otherwise Cl-covered Si(001) with a (2×1) reconstruction, reaction Si2H6(g) → SiH3* + SiH3* (dissociative adsorption) at the two atoms of one dimer (bare Si and bare Si), 2.36 nm² surface cell by r2SCAN+rVV10 => bond length r(Si–Si) in the reaction product (shorter of two bonds created) 2.36 angstrom, d(Si–Si) in the product, longer of two new bonds 2.36 angstrom